Calculated properties

| compound | case | theory | remark | (+1/-1) thermodynamic transition level below the conduction band edge [eV] |
|---|---|---|---|---|
| substitutional N at the O site in low-density amorphous InGaZnO4 (ρ = 4.75 g/cm³) | parent site O, CN = 3: Ga (1.80 Å), Zn (1.91 Å), Zn (2.10 Å) | HSE06 (relaxed in HSE06) | a learned potential made the glass; not checked against measurements, and a related check on crystals missed; the RPA puts such levels lower in energy; one site in one model | 1.01 |